| Crystal | Space group | Method | Remark | Bulk over shear modulus | Longitudinal sound speed [km/s] | Transverse sound speed [km/s] | Mean sound speed [km/s] | Debye temperature [K] | Minimum lattice thermal conductivity [W/(m K)] |
|---|---|---|---|---|---|---|---|---|---|
| AlAg4Y | #216 | r²SCAN | metallic, and in good metals electrons carry most of the heat | 2.48 | 4.35 | 2.23 | 2.50 | 277 | 0.68 |
| (C3H5ON2)(NO3) | #9 | r2SCAN+rVV10 | - | 1.99 | 4.42 | 2.42 | 2.70 | 387 | 1.2 |
| Y2Sc2BiP | I4mm | r²SCAN | metallic, and in good metals electrons carry most of the heat | 1.58 | 4.87 | 2.85 | 3.16 | 326 | 0.71 |
| hexagonal In2ZnS4 | #186 | r2SCAN+rVV10 | - | 2.50 | 4.25 | 2.17 | 2.43 | 256 | 0.60 |
| Sn4In5Sr2 | #12 | r²SCAN | metallic, and in good metals electrons carry most of the heat | 3.33 | 3.00 | 1.39 | 1.56 | 151 | 0.34 |
| Mo6TlO17 | #164 | r2SCAN+U | metallic, and in good metals electrons carry most of the heat | 1.65 | 5.03 | 2.91 | 3.23 | 384 | 0.96 |
| MoLaBO6 | #14 | r²SCAN | - | 2.75 | 5.57 | 2.76 | 3.10 | 393 | 1.1 |
| Pt4Ni4Co5 | #87 | r²SCAN | metallic, and in good metals electrons carry most of the heat | 2.41 | 5.08 | 2.63 | 2.94 | 379 | 1.1 |